First-principles data

Compound & Space group & Method & Position of the main maximum of −Im(1/ε) in TD-DFT [eV] \\
\hline
BaMnS3 & P63/mmc & time-dependent r2SCAN & 23.8 \\
SiP$_{2}$ & #113 & time-dependent LDA & 18.0 \\